Computed values

CH3NC(CH3)(O)NCH3* → Me-amd* + O* on the Ru(10-11) surface (Me-amd: N,N'-dimethylacetamidinate) was studied in harmonic transition-state theory on rev-vdW-DF2 (remark: this method missed its lab check on barriers), where its log10(kf/s⁻¹) at 200 °C equals 9.1, its log10(kf/s⁻¹) at 300 °C equals 9.8, its log10(kf/s⁻¹) at 400 °C equals 10.3 and its base-10 logarithm of the per-site reverse rate constant in s⁻¹ at 300 °C and unit coverages equals -2.0. Within ωB97M-V//ωB97X-D3(BJ), WF3(OH)⁺ → OH⁺ + WF3 (gas phase) (remark: not checked against measurements; a ground state's spin is unsure) is found to have a D(0 K) of 9.24 eV. the Σ59 symmetric tilt GB with boundary plane (553) and tilt axis [1-10] in FCC gold was studied in RPBE (remark: the same calculation in r2SCAN missed its lab check), where its grain-boundary energy, γGB equals 0.278 J/m^2. Within r2SCAN meta-GGA, a B substitutional complexed with a N substitutional in Si (silicon) (charge 0) (remark: such values missed their lab check; one k-point can split like atoms by about 0.3 eV; the frozen core may make Si's shifts 10 to 20% too large) is found to have an initial-state EB(defective) − EB(pristine) for Si 2p, averaged over 3 atoms 2.7 Å from the defect center of 0.87 eV, an initial-state EB(defective) − EB(pristine) for Si 2p, averaged over 3 atoms 2.8 Å from the defect center of -0.05 eV, an initial-state EB(defective) − EB(pristine) for Si 2p, averaged over 5 atoms 3.9 Å from the defect center of 0.11 eV, a silicon 2p initial-state chemical shift in binding energy, referenced to the perfect lattice and averaged over the 3 atoms in the lower-valued of 2 distinct sets lying 4.9 Å from the centre of the defect of -0.10 eV and a mean Si 2p BE shift vs. defect-free bulk in the initial-state approximation (3 atoms 4.9 Å from the defect centre, higher-valued of 2 groups at this distance) of 0.01 eV. Within binary-encounter-Bethe (BEB) theory on Hartree-Fock orbitals with an ωB97M-V threshold, gaseous PO2Br (name: bromodioxophosphorus) (remark: not checked against measurements) is found to have a peak value of the total electron ionisation cross-section Q_ion of 8.05 Å² and an electron energy at the ionization cross section maximum of 84 eV. Within B2GP-PLYP-D3(BJ)//ωB97X-D3(BJ), the gas-phase ion-pair formation e⁻ + Mn(MeCp)(CO)3 → Mn(CO)3⁺ + MeCp⁻ + e⁻ (remark: not checked against measurements; the double hybrid and the other functionals disagree) is found to have a thermochemical threshold at 0 K of 11.25 eV. the coincidence interface of Si-terminated CoSi2(111) with bcc Ta(110) (matched at 5:8 surface cells, rotated by 24.7°, Ta strained by 0.5% and -1.5%) was studied in DFT (PBEsol) (remark: not checked against measurements; an idealized interface), where its W_sep for cleavage within the CoSi2, interfacial CoSi2 layer left on the interface equals 3.15 J/m^2. isolated Ni atom on substrate-free 1H-MoS2 single layer with a same-side S vacancy pair on nearest-neighbour sites of the upper face was studied in HSE06+rVV10 on r²SCAN+rVV10 geometries (remark: not checked against measurements; the top is a crossing of two electronic states; assumes that the spin changes freely), where its ΔE‡ for downward passage through the sheet, relative to the landing site on the upper face equals 3.14 eV and its through-layer migration barrier for an atom landing on the lower face, relative to its landing site equals 2.04 eV. SiFI2* → SiI2* + F* on the Si-terminated TaSi2(10-12) surface was studied in optB88-vdW//rev-vdW-DF2 (remark: not checked against measurements), where its reaction energy relative to isolated adsorbed species, without coadsorbate interactions equals 0.29 eV. Within r²SCAN+rVV10, one Cr atom on a substrate-free 1T-PtSe2 single layer with an isolated Se vacancy in the upper atomic plane of Se (remark: not checked against measurements) is found to have a ΔE‡ for downward passage through the sheet, relative to the landing site on the upper face of 2.10 eV and a through-layer migration barrier for an atom landing on the lower face, relative to its landing site of 0.28 eV. SrPdIn4 in Cmcm (r2SCAN structure, axes a < c < b) was studied in PBEsol + Boltzmann transport with a constant relaxation time (remark: the same calculation in r2SCAN missed its lab check on Hall coefficients for a constant mean free path; a component's sign depends on the scattering that is assumed), where its ordinary RH (B ∥ a, B → 0, 295 K) equals 0.213 ×10⁻¹⁰ m³/C, its ordinary Hall coefficient R0 at 295 K in a weak field parallel to b (negative for electron-like carriers) equals 0.428 ×10⁻¹⁰ m³/C, its low-field ordinary Hall coefficient RH at 295 K for B ∥ c equals 3.12 ×10⁻¹⁰ m³/C and its direction-averaged ordinary low-field Hall coefficient RH at 295 K (negative for electrons) equals 1.25 ×10⁻¹⁰ m³/C. Cu4 Si6 Zr3 in #139 (r2SCAN structure) was studied in DFT (PBEsol), where its ⟨vF⟩ equals 5.90 ×10⁵ m/s. ZrO2:Er (Pca2₁, 6.25% cation-site substitution, 1.56% of O sites vacant for charge balance) ((001) film at +2% biaxial strain, one quasi-random Zr30Er2O63 cell) was studied in r²SCAN+rVV10 (remark: not checked against measurements; 4f levels left out), where its calculated E_gap (counting any defect levels) equals 3.71 eV. gaseous InMe3(NHMe2) (name: (dimethylamine)trimethylindium) was studied in ωB97X-D3(BJ), where its charge on the In atom from Hirshfeld population analysis (HPA) equals 0.47 e, its charge per CH3 ligand (Hirshfeld) equals -0.24 e and its Hirshfeld charge on the dimethylamine ligand equals 0.25 e. Hf0.5Zr0.5O2:Nd (Pca2₁, 18.8% cation-site substitution, 4.69% of O sites vacant for charge balance) (stress-free, one quasi-random Hf13Zr13Nd6O61 cell, single domain, axis 1 the long one and 3 along the polarization as counted from fluorite) was studied in r²SCAN+rVV10 (remark: not checked against measurements; the polar phase is strongly distorted), where its e33 equals 0.01 C/m², its e31 equals 0.54 C/m², its e32 equals -0.34 C/m², its e15 equals 0.25 C/m² and its e24 equals 0.73 C/m². Within HSE06 ΔSCF on r²SCAN geometries, Sn at the Hf position complexed with interstitial O in monoclinic hafnium oxide (charge 0, on the O site with 3 Hf at 2.04 to 2.14 Å, atom: Hf with 8 O at 2.07 to 2.28 Å, 2.2 Å from the defect) (remark: such values missed their lab check, which had only other elements; the frozen core may make Hf's shifts 10 to 20% too large) is found to have a Hf 4f XPS chemical shift relative to the defect-free host of 0.23 eV. gaseous SiH2(SH) (name: dihydrido(sulfanyl)silicon) was studied in ωB97M-V//ωB97X-D3(BJ) (remark: not checked against measurements), where its ionisation energy (vertical) equals 8.08 eV, its adiabatic IE equals 7.20 eV, its electron affinity (vertical) equals 1.00 eV, its EA_ad equals 1.79 eV and its anion VDE equals 2.39 eV. formation of cyclo[C(CCH)CHCHCHCH]* and H* from cyclo[C(CCH2)CHCHCHCH]* on the IrAl(110) facet with Al/Ir termination was studied in rev-vdW-DF2 (remark: not checked against measurements), where its reaction energy relative to isolated adsorbed species, without coadsorbate interactions equals -0.01 eV. WSi2 in I4/mmm (C11b structure, in biaxial tension in (100), equal strains in the plane, free along its normal) was studied in r2SCAN meta-GGA, where its strain along the plane normal under 0.8% biaxial strain equals -0.4 %, its strain along the plane normal under 2% biaxial strain equals -0.9 %, its strain along the plane normal under 4% biaxial strain equals -1.8 %, its strain along the plane normal under 6% biaxial strain equals -2.7 % and its strain along the plane normal under 8% biaxial strain equals -3.7 %. W on Ti's site at the coherent twin boundary through the cations on (111) in TiN (titanium nitride) in #225 was studied in RPBE on r²SCAN geometries (remark: not checked against measurements; the reference site may not be converged), where its ΔE_seg (site adjacent to the fault plane, nearest position, negative = segregation favored) equals -0.636 eV. CF2CO/Ir(211) was studied in r²SCAN+rVV10//rev-vdW-DF2 (remark: the same calculation in rev-vdW-DF2 missed its lab check), where its adsorption energy E_ads (negative = bound) equals -4.00 eV and its formation energy relative to H2O(g), CH4(g), HF(g) and H2(g) equals 3.33 eV. The I1 stacking fault on (0001) in Cd (cadmium) in #194 was studied in RPBE on r²SCAN geometries (remark: not checked against measurements), where its fault energy per unit area equals 13.2 mJ/m². The reaction N-H* + Hf(MeCp)2Me(OMe) → N-Hf(MeCp)2(OMe)* + CH4 (Hf(MeCp)2Me(OMe) = methoxo(methyl)bis(methylcyclopentadienyl)hafnium) at a full inhibitor layer of acetic acid (bound by AcOH + NH2* → C2H3O2* + NH3; 4.3 per nm²), less one molecule per cell, on amorphous Si3N4 with 4.3 NH2 and 4.3 NH per 100 Å² of surface (1.16 nm² cell) was studied in r²SCAN+rVV10 (remark: a spectator ligand has slipped on or left its metal; one patch of a glass that a learned potential made; the slab has a lower form), where its d(H–C) of the reacting pair at the TS equals 1.45 Å, its d(Hf–N) of the reacting pair at the TS equals 2.47 Å, its d(N–H) of the reacting pair at the TS equals 1.29 Å and its d(Hf–C) of the reacting pair at the TS equals 2.42 Å. Within r²SCAN-D4//PBE0-D3(BJ), the gas-phase reaction [Pb(OtBu)2]2 → 2 Pb(OtBu)2 (remark: not checked against measurements) is found to have a ΔH_diss(298 K) of 174.6 kJ/mol.